## ordered GaSe0.5S0.5, two-dimensional (2D) nanosheet
PBE+SOC results
CBM depth below vacuum: 3.95 eV

## Ce2Pt2CdPb (Cm), ε_biax = +1.5% in the (001) plane
MACE-MPA-0 (machine-learned potential) results
strain energy per atom: 3.894 meV atom⁻¹
average in-plane stress (tensile positive): 1.633 GPa

## GdScTe2 (R-3m)
DFT (PBEsol) results
total magnetic moment per atom: 1.69 μB per atom

## ordered W0.75Mo0.25Se2 (Pmm2), ε_biax = +0.75% in the (010) plane
GFN1-xTB (tight binding) results
volume: 19.3 Å3/atom

## Sn6N (P-31c)
DFT-LDA results
calculated electronic band gap: 0.00 eV

## C11b molybdenum digermanide, ε_biax = +0.5% in the (001) plane
DFT (PBE) results
lowest zone-center optical phonon frequency (negative if imaginary): 180.3 1/cm

## BiScO3 (P3m1)
DFT (PBEsol) results
remark: doubtful
c lattice constant: 5.966 angstrom

## ordered Hf0.75Zr0.25O2 (P1), under biaxial strain of +1.5% in the (001) plane, other dimensions fixed
DFT (PBEsol) results
mean nearest-neighbour (NN) spacing: 2.073 angstrom
shortest Hf–neighbor distance in the first coordination shell: 2.040 angstrom
maximum first-shell Hf–neighbour separation r_max: 2.260 angstrom

## Sc2InGa2N5 (R-3m), +0.75% biaxial strain in the (0001) plane
DFT (PBE) results
ε⊥ (normal to the (0001) plane): -0.320 %

## Mn2Bi3Sb3O14 (R-3m)
PBE+U results
formation energy from the elements: -1.91 eV per atom

## NaCl-type cupric oxide
DFT (PBEsol) results
mass per unit volume: 7.263 g/cc
mean nearest-neighbour (NN) spacing: 2.087 angstrom
unit cell dimension a: 4.174 angstrom
⟨dNN⟩ (Cu site, 6-fold coordination): 2.087 angstrom
measured: CuO (monoclinic, C2/c): density = 6.4 g/cm³ (298 K)

## Ge2Au2Te5 (P-3m1)
r²SCAN+rVV10 results
mass per unit volume: 8.614 g/cc
mean nearest-neighbour (NN) spacing: 2.882 angstrom
unit cell dimension a: 4.163 angstrom
c lattice constant: 15.12 angstrom
⟨dNN⟩ (Au site, 3-fold coordination): 2.827 angstrom

## HgBiO2 (P6_3/mmc)
SevenNet-l3i5 (machine-learned potential) results
volume: 20.3 Å3/atom

## MgTaNbO6 (P4_2nm), under biaxial strain of +2.25% in the (001) plane, other dimensions fixed
DFT (PBEsol) results
strain energy per atom: 12.76 meV atom⁻¹
average in-plane stress (tensile positive): 8.019 GPa

## ordered Sn0.2Ge0.8Se0.6Te0.4 (R3m)
r²SCANh results
remark: doubtful
calculated minimum direct band gap: 0.645 eV

## Li3AgAuH5 (Imm2)
DFT-LDA results
calculated minimum direct band gap: 1.052 eV

## copper(I) sulfide (Pn-3m), ε_biax = -1.5% in the (001) plane
B3PW91 results
calculated electronic band gap: 2.64 eV
measured: unstrained Cu2S (phase not stated): band gap = 1.2 eV

## TiW (Pm-3m)
DFT (PBE) results
unit cell dimension a: 3.178 angstrom
mass per unit volume: 11.99 g/cc
mean nearest-neighbour (NN) spacing: 2.752 angstrom
shortest W–neighbor distance in the first coordination shell: 2.752 angstrom
maximum first-shell W–neighbour separation r_max: 2.752 angstrom

## half-Heusler LuNiBi (F-43m)
DFT (PBE) results
volume: 22.1 Å3/atom

## CoNiSn2 (Pmma)
SevenNet-0 (machine-learned potential) results
bulk modulus K: 119 GPa

## ordered In0.5Al0.5N (P3m1)
DFT (PBE) results
unit cell dimension a: 3.336 angstrom
c lattice constant: 5.500 angstrom
mass per unit volume: 5.318 g/cc
mean nearest-neighbour (NN) spacing: 1.967 angstrom
shortest In–neighbor distance in the first coordination shell: 2.115 angstrom
maximum first-shell In–neighbour separation r_max: 2.203 angstrom

## ordered Hf0.5Zr0.5S2, two-dimensional (2D) nanosheet
HSE06@PBE results
VBM depth below vacuum: 6.84 eV

## PdCo3Ge2Si2 (Pm)
DFT (PBEsol) results
D(E) averaged from about 0.2 eV below to about 0.2 eV above EF: 0.403 states/eV per atom

## BeCo2Ge (Fm-3m)
DFT (PBEsol) results
average Fermi velocity: 2.926 10⁵ m/s

## ordered InP0.75As0.25 (Cm)
PBE+D3(BJ) results
effective mass of electrons: 0.03 m0

## ordered ZrBr2.5Cl1.5 (P1), ε_biax = -1.2% in the (010) plane
PBE+D3(BJ) results
remark: doubtful
effective mass of electrons: 3.02 m0

## TaRu2Al (P4/mmm), +1.5% shear strain between [100] and [001]
PET-OMAD-S (machine-learned potential) results
strain energy per atom: 1.169 meV atom⁻¹
shear stress: 1.730 GPa

## HfWSi4 (Amm2)
r2SCAN meta-GGA results
formation energy from the elements: -0.16 eV per atom

## MoAl12 (Im-3), +1.5% [110]/[001] shear strain
DFT (PBEsol) results
D(E) averaged from about 0.4 eV below to about 0.4 eV above EF: 0.321 states/eV per atom
strain energy per atom: 0.584 meV atom⁻¹
shear stress: 0.807 GPa

## TaSi4CGe4 (Cm)
DFT (PBEsol) results
mass per unit volume: 5.232 g/cc
mean nearest-neighbour (NN) spacing: 2.202 angstrom
unit cell dimension a: 12.68 angstrom
lattice parameter b: 3.522 angstrom
c lattice constant: 9.658 angstrom
lattice parameter β (conventional cell): 118.7 degrees

## CsBiF4 (R-3m), +2.25% [0001]/[1-100] shear strain
DFT (PBEsol) results
strain energy per atom: 0.602 meV atom⁻¹
shear stress: 0.431 GPa

## TiHf2NbSi4 (Pmmm), +1.6% biaxial strain in the (100) plane, other dimensions held
DFT (PBEsol) results
mean nearest-neighbour (NN) spacing: 2.640 angstrom
shortest Si–neighbor distance in the first coordination shell: 2.599 angstrom
maximum first-shell Si–neighbour separation r_max: 3.062 angstrom